{"compound": "otherwise clean Si(001)-(2×1) with all first-layer atoms being Ge", "system": "reaction SiH2CH3* → SiH2* + CH3* (decomposition of an adsorbed fragment; the group's CH3 moves to a surface Ge atom that is two bonds from its site, and its Si atom bonds to a surface Ge atom that is two bonds from its site) at the two atoms of one dimer (Ge-SiH2CH3 and Ge-H), lateral cell area of 2.36 nm²", "method": "r²SCAN+rVV10", "remark": "a state with two lone dangling bonds may have a lower, spin-polarized form", "d(C-Ge) of the new bond, product [angstrom]": 1.96, "d(Si-Ge) of the new bond, product [angstrom]": 2.44}